{"formula": "amorphous gallium-zinc oxide (1:1 Ga:Zn)", "case": "Zn atom (bonded to 4 O; 3.86 Å from the defect) at interstitial H (charge -1; as a hydroxyl; nearest metals Zn at 2.2 Å, Zn at 2.3 Å, Zn at 2.4 Å, Zn at 2.5 Å and Zn at 2.8 Å)", "xc": "r2SCAN", "remark": "not checked against measurements; a learned potential made the glass; metals trap two of the electrons; includes a lasting rearrangement of the glass; without the cell's charged background, about 0.2 eV higher per unit of positive charge; with the core hole its sign may differ", "Zn 1s BE shift (initial state only) vs. mean Zn BE of the defect-free film [eV]": 0.07, "ΔEB(Zn 1s, initial state) with respect to the same site in the defect-free cell [eV]": -0.04}
{"formula": "single Zr adatom at a close-packed step on the V(110) surface", "xc": "transition-state theory on r²SCAN+rVV10 with PBEsol's prefactor", "remark": "this method missed its lab check on barriers; the search for paths was incomplete; the program warned about an electronic state", "terrace hopping rate per path at 25 °C [s⁻¹]": 1.6e+10, "terrace hopping rate per path at 100 °C [s⁻¹]": 4.3e+10}
{"formula": "Al₃Ti (titanium trialuminide)", "sg": "No. 139", "case": "free-standing 0.47 nm diameter [110] nanowire, D0_22, 6-atom repeat unit (Al₄Ti₂)", "xc": "PBEsol on rescaled r²SCAN geometries", "remark": "partly reconstructed from the ideal cut; another spin state competes", "maximum magnetic moment per atomic site [μ_B]": 1.21, "lowest site magnetic moment (largest moment taken as positive) [μ_B]": 0.00, "net magnetic moment per 6-atom cell (sum of atomic moments) [μ_B]": 2.52}
{"formula": "AlAs (F-43m) with a substitutional carbon concentration of 1.4×10²¹ cm⁻³ (6.25% of the arsenic sublattice)", "case": "neutral dopants in a periodic supercell, undoped r2SCAN lattice parameters, without SOC", "xc": "LAK on r²SCAN geometries", "remark": "the same calculation in HSE06 missed its lab check", "calculated band gap change of the undoped host at the same hole concentration in a jellium background [eV]": 0.042, "hole effective mass from the plasma frequency (undoped host in jellium, same p) [m_0]": 0.598, "bare plasma frequency ωp of the pristine host at equal hole density in a uniform neutralising background [eV]": 1.77}